DFT results

SevenNet-l3i5 (machine-learned potential) predicts that Ga2NP (space group P3m1) (biaxially strained by -1.5% in the (0001) plane) has a strain-induced change in total energy of 3.327 meV/atom and an average in-plane stress (tensile positive) of -2.130 GPa.
MACE-MPA-0 (machine-learned potential) predicts that Fe2MoB4 (space group Immm) (-1.5% uniaxial strain parallel to [001]) has a strain-induced change in total energy of 2.946 meV/atom and a σ (uniaxial, tension positive) of -7.785 GPa.
PBE predicts that LaLuO3 (space group Pnma) (-1.5% uniaxial strain along [010]) has a strain-induced change in total energy of 1.809 meV/atom and a σ (uniaxial, tension positive) of -2.477 GPa.
PET-MAD-S 1.6 (machine-learned potential) gives HfTi4CN4 (space group R3m) (+1% uniaxial strain parallel to [11-20]) a strain-induced change in total energy of 1.135 meV/atom and a σ (uniaxial, tension positive) of 3.640 GPa.
PBEsol predicts that AuNaC2N2 (space group R-3) (biaxially strained by +1% in the (0001) plane) has a strain-induced change in total energy of 0.167 meV/atom and an average in-plane stress (tensile positive) of 0.294 GPa.
PET-MAD-S 1.6 (machine-learned potential) predicts that a sheet of Mo3S5Te (+0.5% biaxial strain in its plane) has a strain-induced change in total energy of 0.704 meV/atom and a mean in-plane stress (σxx + σyy)/2 (negative in compression) of 0.718 N/m.
r²SCAN gives InHgPt (space group P3m1) (biaxially strained by -3.6% in the (0001) plane) (remark: doubtful) a strain-induced change in total energy of 18.48 meV/atom.
r2SCAN+D3(BJ) gives wurtzite AlN (space group P6_3mc) (biaxially strained by -0.75% in the (0001) plane) a strain-induced change in total energy of 1.852 meV/atom and an average in-plane stress (tensile positive) of -3.860 GPa.